* PtN2O2 in R-3m, no. 166, P = 3 GPa: r²SCAN+D3(BJ) (remark: without LO-TO splitting) ω_max(Γ) 2425 cm^-1
* Ba4Mg2AgAuSn4 in Imm2, no. 44: DFT (PBEsol) (remark: doubtful: it relaxed to a cell whose proportions differ from the given one's by over 8%; without LO-TO splitting) ω_max(Γ) 255 cm^-1
* filled β-cristobalite-type CsTaN2: PET-OMat-S (machine-learned potential) (remark: without LO-TO splitting) ω_max(Γ) 1097 cm^-1
* ScInSnAl in Pmmm, no. 47: r2SCAN meta-GGA (remark: without LO-TO splitting) ω_max(Γ) 228 cm^-1
* SiSn in Pmm2, no. 25: DFT (PBEsol) (remark: without LO-TO splitting) ω_max(Γ) 436 cm^-1
* Hg4LaCd in P4/mmm: DFT (PBEsol) (remark: without LO-TO splitting) ω_max(Γ) 111 cm^-1
* Pd2AgAl in P4/mmm, no. 123: DFT (PBEsol) (remark: without LO-TO splitting) ω_max(Γ) 330 cm^-1
* V5Fe in Cmmm, no. 65: HSE06 hybrid DFT (remark: without LO-TO splitting) ω_max(Γ) 344 cm^-1